First-principles data

At the HSE06+D3(BJ) level, ordered Hf0.5Zr0.5Cl2Br2 [P2, no. 3] shows a calculated band gap of 4.17 eV.
At the DFT (PBEsol) level, TlCs2Sb [Imm2, no. 44] shows a lowest optical phonon at the zone centre (negative if imaginary) of 34.03 cm⁻¹.
At the BEEF-vdW level, manganese hexafluorotitanate [Fm-3m, no. 225] shows a calculated widest gap near the Fermi level of 1.586 eV and a calculated gap between filled and empty levels of 1.586 eV.
According to DFT (r2SCAN), a (110) slab of AuPtTi [I4mm, no. 107] (thickness t = 7.1 Å) has a mean distance to the nearest neighbour of 2.635 Å, a distance between the film's outermost nuclei of 4.904 Å and a shortest distance between two atoms of 2.544 Å.
According to hybrid DFT (HSE06), a (11-20) slab of Ga2NiBa [R-3m, no. 166] (thickness t = 10.4 Å) (remark: doubtful) has a density of states within about 0.2 eV of the Fermi level of 0.680 states/eV per atom.
According to TM, ordered MoOBr1.5Cl2.5 [P1, no. 1] (remark: doubtful: it includes the strain energy of another functional's geometry) has an energy of mixing from MoOBr4 and MoOCl4 in the I4 structure of 2.943 meV/atom.
At the optB86b-vdW level, a neutral missing bismuth atom in BiMoTi2 [P4/mmm, no. 123] (32-atom simulation cell, with respect to the elemental phases) (remark: doubtful: it includes the strain energy of another functional's geometry) shows a formation energy of 1.35 eV.
At the DFT (PBEsol) level, InFeMn2N [P4/mmm, no. 123] (remark: doubtful: it relaxed to a cell whose proportions differ from the given one's by over 8%) shows a density of states within about 0.4 eV of the Fermi level of 0.933 states/eV per atom, a spin polarisation near the Fermi level of -8.87 % and a largest spin moment on one atom of 1.214 μB.
According to PET-OMAD-S (machine-learned potential), IrRu3Hf4 [I4/mmm, no. 139] has a formation energy of -0.80 eV per atom.
At the MS0 level, a neutral missing sulfur atom in InZr4C2S [P-6m2, no. 187] (32-atom simulation cell, with respect to the elemental phases) (remark: doubtful: it includes the strain energy of another functional's geometry) shows a formation energy of 4.21 eV.
According to MS0, potassium at the strontium position in ZnPdMgSr [R3m, no. 160] (on 1 of 13 sublattice sites) (remark: doubtful: it includes the strain energy of another functional's geometry) has a substitution energy of 1.23 eV.
At the DFT (PBEsol) level, a neutral Mg-on-Ga antisite (14-fold site) in MgRu4FeGa2 [P4/mmm] (32-atom cell) (remark: not the ground state) shows a mean outward shift of the defect site's first shell of neighbours of 0.021 Å and a largest shift of a host atom of 0.049 Å.
According to DD-RSH-CAM, titanium dichloride [Fmm2, no. 42] has a calculated widest gap near the Fermi level of 1.235 eV and a calculated gap between filled and empty levels of 1.235 eV.
At the hybrid DFT (HSE06) level, cadmium at the indium position (next to 4 P) in ordered In0.5Ga0.5P0.75As0.25 [Cm, no. 8] (on 1 of 8 sublattice sites) (remark: doubtful: it includes the strain energy of another functional's geometry) shows a substitution energy of 1.24 eV.
At the DFT (LDA) level, a (010) slab of ordered In0.5Ga0.5As0.5Sb0.5 [Cm, no. 8] (thickness t = 4.3 Å) shows an electron affinity of 3.90 eV.
According to DFT (r2SCAN), tellurium at the selenium position (next to 2 Sc and 4 Y) in ScYSe2 [P4/mmm, no. 123] (on 1 of 16 sublattice sites) has a density of states within about 0.4 eV of the Fermi level of 0.605 states/eV per atom.
At the PET-OMat-S (machine-learned potential) level, a (11-20) slab of tungsten diboride [R-3m, no. 166] (thickness t = 11.7 Å) shows a surface energy of 3.36 J/m².
At the DFT (r2SCAN) level, the (11-20) surface of PtPd [P-6m2] (4.1 Å film) shows a work function of 4.93 eV.
At the DFT (r2SCAN) level, a neutral zinc-on-yttrium antisite defect (site 3 of 3) in ZnY6GeN8 [P-42m, no. 111] (simulation box of 32 atoms) shows a net spin moment of the cell of 1 μB and a largest spin moment on one atom of 0.191 μB.
According to SCAN, Hf3Zr4N7 [R3] has a density of states within about 0.4 eV of the Fermi level of 0.322 states/eV per atom.
At the MACE-MPA-0 (machine-learned potential) level, a neutral missing potassium atom in AlLiK2H6 [Fm-3m, no. 225] (40-atom simulation cell, with respect to the elemental phases) shows a formation energy of 1.57 eV.
At the DFT (r2SCAN) level, gold at the nickel position (next to 12 Ni) in Ni13Fe3 [P-6m2, no. 187] (on 1 of 39 sublattice sites) (remark: doubtful: it includes the strain energy of another functional's geometry) shows a substitution energy of 0.48 eV.
According to hybrid DFT (HSE06), a neutral missing germanium atom in Al4RhYGe2 [R-3m, no. 166] (simulation box of 32 atoms) has a density of states within about 0.4 eV of the Fermi level of 0.238 states/eV per atom.
At the rMS-RPBEl level, SrPtPoO6 [P312] shows an electron effective mass of 1.05 electron masses.
According to DFT (r2SCAN), a sheet of NaTaBr6 [C2/m] (2 layers) has a calculated band gap of 2.30 eV.
At the MS-B86bl level, Mo substituting for Zr (next to 12 Cr, 3 Ta and 1 Zr) in Zr3TaCr8 [Cm] (1 in 9) (remark: doubtful: it includes the strain energy of another functional's geometry) shows a substitution energy of 0.41 eV.
According to DFT (PBEsol), manganese at the cobalt position (site 2 of 2) in AlCo6Mo [P-6m2, no. 187] (on 1 of 18 sublattice sites) has a lattice constant a of 5.017 Å, a lattice constant c of 4.011 Å, a mean distance from the doped site to its 12 nearest neighbours of 2.503 Å and a change in volume per atom of -0.601 %.
At the hybrid DFT (HSE06) level, Ag substituting for Cd in CdSnPSb [Cc] (10% Ag) shows a calculated widest gap near the Fermi level of 0.484 eV and a calculated gap between filled and empty levels of 0.000 eV.
At the DFT (LDA) level, the neutral fluorine interstitial in TiZr2S2Se4 [P3m1, no. 156] (36-atom simulation cell, with respect to the elemental phases) (remark: doubtful: it includes the strain energy of another functional's geometry) shows a formation energy of -2.46 eV.
At the HSEsol level, the (11-20) surface of Ca4S3 [R-3m] (9.9 Å film) (remark: doubtful: it includes the strain energy of another functional's geometry) shows a surface energy of 0.89 J/m².
According to vdW-DF2, a (11-20) slab of PtCo4Rh2 [R3m, no. 160] (thickness t = 6.5 Å) (remark: doubtful: it includes the strain energy of another functional's geometry) has a surface energy of 1.49 J/m².
At the hybrid DFT (HSE06) level, NiCu3IrTa [R3m, no. 160] shows a bulk modulus of 230 GPa.